DFT results

Compound & Symmetry & System & Functional & Remark & Result & observed \\
\hline
NiIn$_2$ & Fm$\bar{3}$m & lattice fixed to that of AuIn$_2$ & LDA & - & net magnetization 0.00 μB/atom & - \\
potassium metagallate (KGaO$_2$) & P6$_3$/mmc & - & r2SCAN+D3(BJ)-ATM & - & ε(0) 10.8 & - \\
L12 TiPt3 & Pm-3m & +2% uniaxial strain along [111] & EAM (force field) & - & E$_{strained}$ − E$_{unstrained}$ 2.974 meV/atom; σ$_{uniaxial}$ (tensile > 0) 2.928 GPa & - \\
MgCu$_2$Sn & Fm$\bar{3}$m & - & PET-OMAD-S (machine-learned potential) & without LO-TO splitting & highest Γ-point phonon frequency 235 cm⁻¹ & - \\
Zn$_3$HgS$_3$Se & Pm & - & GGA-PBEsol & - & conduction-band effective mass 0.10 m0 & - \\
SnSi$_3$ & Cmcm & under biaxial strain of -2.25% in the (100) plane, other dimensions fixed & AM05 & - & density of states within about 0.2 eV of the Fermi energy 0.215 states/eV per atom; avg. in-plane stress (+ = tension) -3.682 GPa & - \\
Co$_2$NiMgN & P4/mmm & - & GGA-PBEsol & - & aggregate shear-wave velocity V$_S$ 3.491 km/s; elastic-constant Debye temperature T$_D$ 531.8 K & - \\
A15 vanadium-gallium & - & - & GAM & - & atomic volume 13.7 Å³/atom & - \\
Nb$_6$RhAu & Pm$\bar{3}$ & - & PET-OMAD-S (machine-learned potential) & - & ΔE$_f$ -0.20 eV atom⁻¹ & - \\
SrCuFeB$_2$ & I$\bar{4}$m2 & - & SevenNet-l3i5 (machine-learned potential) & without LO-TO splitting & highest Γ-point phonon frequency 570 cm⁻¹ & - \\
Ti$_8$ZnPt$_3$ & C2/m & - & SOGGA & - & atomic volume 15.4 Å³/atom & - \\
In2SnS & I-42d & +1.5% biaxial strain in the (001) plane & LDA & - & lowest optical-branch frequency at the BZ center (negative for an imaginary mode) 38.84 cm⁻¹ & - \\
Au$_3$Ag$_4$ & Immm & - & HSEsol & - & calculated electronic band gap 0.00 eV & - \\
awaruite (Ni$_3$Fe) & - & +1.2% (001) biaxial strain & MACE-MPA-0 (machine-learned potential) & without LO-TO splitting & highest Γ-point phonon frequency 265 cm⁻¹ & - \\
TiIrRhCd & F-43m & - & HSE & - & calculated electronic band gap 0.00 eV & - \\
Mg$_2$La$_2$Li$_2$Si$_3$Ge & C2 & - & PET-MAD-S 1.6 (machine-learned potential) & - & lowest optical-branch frequency at the BZ center (negative for an imaginary mode) 76.42 cm⁻¹ & - \\
AgCdICl$_2$ & Cm & - & GGA-PBEsol & - & calculated electronic band gap 1.29 eV & - \\
Nb$_2$V$_2$GeSi & P4mm & - & MACE-MPA-0 (machine-learned potential) & without LO-TO splitting & highest Γ-point phonon frequency 328 cm⁻¹ & - \\
Zr$_2$Cr$_3$Ir & R$\bar{3}$m & lattice fixed to that of Zr$_2$V$_3$Ir & GGA-PBEsol & - & lowest optical-branch frequency at the BZ center (negative for an imaginary mode) 98.17 cm⁻¹ & - \\
TaNi$_2$P$_2$ & P$\bar{3}$m1 & - & r²SCAN & - & density of states within about 0.2 eV of the Fermi energy 0.515 states/eV per atom; polarization-averaged intraband plasma energy 5.034 eV; unscreened plasma energy in the basal plane 4.740 eV; c-axis Drude plasma frequency 5.575 eV; directionally averaged resistivity–mean free path product 10.17 10⁻¹⁶ Ω m²; product of resistivity and electron mean free path in the ab plane 11.22 10⁻¹⁶ Ω m² & - \\
CoAgCu$_3$ & R3m & - & LDA & doubtful: it includes the strain energy of another functional's geometry & ΔE$_f$ 0.22 eV atom⁻¹ & - \\
CsRbSr$_2$P$_2$ & P4mm & - & LAK & - & atomic volume 38.4 Å³/atom & - \\
KAcSn2Se4 & I4/mmm & - & HSE & - & ΔE$_f$ -1.15 eV atom⁻¹ & - \\
Ca$_2$Cd$_2$SiGe & Imma & - & HSE & - & atomic volume 23.7 Å³/atom & - \\
Pt$_7$Pd & Fm$\bar{3}$m & - & WC & - & ΔE$_f$ -0.01 eV atom⁻¹ & - \\
BiSb$_3$O$_8$ & C2 & - & MACE-MPA-0 (machine-learned potential) & - & ΔE$_f$ -1.57 eV atom⁻¹ & - \\
IrAgCuAl & F$\bar{4}$3m & lattice fixed to that of IrPdCuAl & HSE & without LO-TO splitting & highest Γ-point phonon frequency 306 cm⁻¹ & - \\
In$_2$TaAlB$_8$ & P6/mmm & - & HSE & without LO-TO splitting & highest Γ-point phonon frequency 879 cm⁻¹ & - \\
germanium(IV) sulfide (GeS$_2$) & P3$_1$21 & +0.75% (0001) biaxial strain & HSE & - & a 5.958 angstrom; c lattice constant 6.995 angstrom; mass density 3.168 g/cm³; ⟨d$_{NN}$⟩ 2.228 angstrom; shortest Ge–neighbor distance in the first coordination shell 2.228 angstrom; longest Ge–neighbour distance in the first coordination sphere 2.242 angstrom & unstrained GeS2 (orthorhombic, Fdd2): density = 2.942 g/cm³ (287 K) \\
Ba6SrCa2Zn3 & Cmm2 & - & r²SCAN & - & mass density 3.714 g/cm³; ⟨d$_{NN}$⟩ 3.493 angstrom; a 5.686 angstrom; cell length b 17.10 angstrom; c lattice constant 10.93 angstrom; average distance from Sr to its 4 nearest neighbors 3.320 angstrom & - \\
TiMoRu2 & Cmcm & - & GGA-PBEsol & - & lowest optical-branch frequency at the BZ center (negative for an imaginary mode) 121.2 cm⁻¹ & - \\
BaSrCuO$_2$Se & I4/mmm & +0.5% (001) biaxial strain & PET-MAD-S 1.6 (machine-learned potential) & without LO-TO splitting & highest Γ-point phonon frequency 439 cm⁻¹ & - \\